Calculated properties

According to r2SCAN+rVV10, the band of the Si-O stretch of O bonded to Hf and Si (mixed with the Hf-O stretch of O bonded to Hf and Si; one mode per cell) at the reacting site after the step O-H* + HfCl4 → O-HfCl3* + HCl on (101) surface of low cristobalite (SiO2) carrying 2.4 Me3SiO and 2.4 OH groups per nm² (lateral cell size 1.6 nm²) (remark: one of several forms of this termination; the product may have lower forms) has a ⟨d⟩ of the stretching bonds of 1.631 Å, an interatomic force constant along the bond axis, from the Cartesian Hessian of 22.5 eV/Å² and a band composition (share of the assigned motion) of 72 %.